* CaZn2P2 in P-3m1, +0.75% biaxial strain in the (11-20) plane: GLLB-SC calculated band-gap energy 1.52 eV